hydroxylated monoclinic HfO2(-111), with 2.3 terminal OH and 2.3 bridging OH per nm², band of the S-C stretch of CH2 bonded to C and S (one mode per cell) at the reacting site after the step OH* + EtSH → SEt* + H2O, 1.3 nm² cell / DFT-PBEsol (remark: not checked against measurements; the product may have lower forms) / infrared intensity (per cell, field normal to the surface): 0.0 km/mol
rutile TiO₂ with 4 Sb_Ti + 1 V_Ti per 16 f.u., lowest-energy configuration found, zero stress, SG C2/m, ideal rutile axes a ≤ b, single-domain, 0 K, strain held fixed / r2SCAN+rVV10 with PBEsol's Born charges and ε∞ (remark: this method missed its lab check; the rutile cell can't hold a distortion that may lower it; undoped rutile TiO2 comes out much too soft) / permittivity between fields of ±1 MV/cm (along b): 80.1 / polarization induced by 1 MV/cm (along b): 7.00 μC/cm² / energy density stored at 1 MV/cm (along b): 3.19 J/cm³
Si₀.₅Ge₀.₅(100)-(2×1):H (one H per dimer atom), etch step (*Si)SiH3 + *Ge-H → *Si-*Ge + SiH4(g) (SiH4 leaving, with a neighbour's H; once the site has reacted with 2 H2), Si–H = 1.48/1.49/1.49 Å and Si–Si = 2.35 Å at the reacting Si before scission of its 2.35 Å bond, 1.22 nm² supercell / r2SCAN+rVV10 (remark: this method missed its lab check on barriers; a lower path may exist; one random arrangement of the alloy) / activation barrier: 2.07 eV / overall barrier (largest rise from any state to a later one, desorption included): 2.07 eV
the reaction Ti(CH3CH(CH3)O)4(g) → Ti(s) + 4 C2H2(g) + 4 CO(g) + 10 H2(g) / ωB97M(2) with measured sublimation enthalpies (remark: the same calculation in ωB97M-V missed its lab check) / reaction enthalpy at 298 K: 20.88 eV